Computed values

r2SCAN run on Hf2Fe3Co in R-3m finished: mean Bader atomic volume of hafnium = 14.3 Å^3, mean Bader atomic volume of iron = 14.2 Å^3, mean Bader atomic volume of cobalt = 14.8 Å^3